HgPbCl6 (R-3) was studied in PET-MAD-S 1.6+D3(BJ) (machine-learned potential), where its bulk modulus equals 29 GPa. Within rVV10, WF₃ (C2/m, no. 12) ((001) in-plane biaxial strain of +0.8%) is found to have a lowest optical phonon at the zone centre (negative if imaginary) of 173.0 cm⁻¹. Within DFT (r2SCAN), In₂GaN₂As (P3m1, no. 156) (shear strain of +3% between the [11̄00] and [112̄0] directions) is found to have a density of states within about 0.2 eV of the Fermi level of 0.075 states/eV per atom, an energy relative to the unstrained cell of 2.451 meV/atom and a shear stress of 1.565 GPa. Within WC, TaPd₂In (P4/mmm, no. 123) is found to have a volume of 16.6 Å³/atom.